Calculated properties

1. TiN(100) (clean surface), reaction WOCl4 → WOCl3* + Cl* at a full inhibitor layer of butanethiol (bound by BuSH → C4H9S* + ½ H2; 5.6 per nm²), less one molecule per cell,, surface cell area 1.78 nm², p = 10 Pa: transition-state theory on rev-vdW-DF2//r2SCAN+rVV10 (remark: not checked against measurements; other bonds change too; the adsorbed precursor is ionized, so this holds only at about one per cell; the inhibitors move aside, over an unknown barrier; the reference layer relaxed to a lower form; the top may be a constrained point on the way into the layer; with estimated vibrations) log10 of the first-order rate constant for reaction of the adsorbed species, in s⁻¹, at 400 °C 2.5
2. m-HfO₂(-111) with surface hydroxyls present as bridging OH (2.3 nm⁻²) and terminal OH (2.3 nm⁻²), reaction O-H* + MoO2Cl2 → O-MoO2Cl* + HCl at a full inhibitor layer of butanethiol (bound by BuSH + OH* → C4H9S* + H2O; 3.8 per nm²), surface cell area 1.31 nm², p = 10 Pa: transition-state theory on r2SCAN+rVV10 (remark: not checked against measurements; from a constrained structure, not a true saddle; the inhibitors move aside, over an unknown barrier; the products lie above the transition state; with estimated vibrations) log10 of the frequency factor for reaction of the adsorbed molecule in s⁻¹ at 400 °C 13.0, log10 of the first-order rate constant for reaction of the adsorbed species, in s⁻¹, at 400 °C 2.9
3. dehydrated a-SiO₂ (1.4 free OH nm⁻², strained and exposed Si), tricarbonyl(trimethylenemethane)ruthenium adsorbed on a full inhibitor layer of (dimethylamino)trimethylsilane (bound by SiMe3(NMe2) → SiC3H9* + C2H6N*; 0.7 per nm²), surface cell area 1.45 nm², p = 10 Pa: transition-state theory on HSE06-D3(BJ)//r2SCAN+rVV10 (remark: not checked against measurements; one patch of a glass that a learned potential made; the slab has a lower form; with estimated vibrations) log10 of the equilibrium fractional coverage of the molecular (non-dissociated) precursor state at 250 °C, ignoring its reactions -6.9
4. Mo(110) (clean surface), MoCl5 adsorbed on a full inhibitor layer of phenylphosphonic acid (bound by PhPO3H2 → PC6H6O3* + ½ H2; 2.0 per nm²), 1.54 nm² periodic slab model: transition-state theory on r2SCAN+rVV10 (remark: not checked against measurements; each molecule is taken to wait as the bound ion; the adsorbed precursor is ionized, so this holds only at about one per cell; with estimated vibrations) Arrhenius activation energy of molecular desorption at 400 °C 2.70 eV, log10(ν_des / s⁻¹) for desorption of the intact molecule at 400 °C 16.8, lg(k_des/s⁻¹), molecular desorption, T = 250 °C -9.2, lg(k_des/s⁻¹), molecular desorption, T = 400 °C -3.4, lg(k_des/s⁻¹), molecular desorption, T = 550 °C 0.3
5. Cu(111) (clean surface), reaction Ru(acac)2(CO)2 → Ru(acac)(CO)2* + acac* (Ru(acac)2(CO)2 = bis(acetylacetonato)dicarbonylruthenium), 1.48 nm² periodic slab model: rev-vdW-DF2//r2SCAN+rVV10 (remark: r2SCAN+rVV10 missed its lab check on barriers; a higher saddle may lie on the way; the adsorbed molecule has a nearly broken bond) energy barrier with respect to the adsorbed state 0.23 eV
6. W(110) with a (2×1) overlayer of 0.5 ML O in threefold hollow sites, bis(cyclopentadienyl)ruthenium adsorbed, 1.13 nm² periodic slab model: r2SCAN+rVV10 (remark: not checked against measurements) adsorption energy for molecular (undissociated) adsorption, negative if favourable -0.79 eV
7. Ru(0001) (clean surface), reaction CoCp2 → C10H9Co* + H* (by C-H scission; CoCp2 = bis(cyclopentadienyl)cobalt) at a full inhibitor layer of (dimethylamino)trimethylsilane (bound by SiMe3(NMe2) → SiC5H14N* + ½ H2; 1.9 per nm²), 1.57 nm² periodic slab model: r2SCAN+rVV10 (remark: an unconfirmed saddle; the inhibitors move aside, over an unknown barrier) q_Bader of the reacting Ru atom at the transition state 0.05 e, q_Bader of the reacting C atom at the transition state -0.23 e, q_Bader of the reacting H atom at the transition state -0.01 e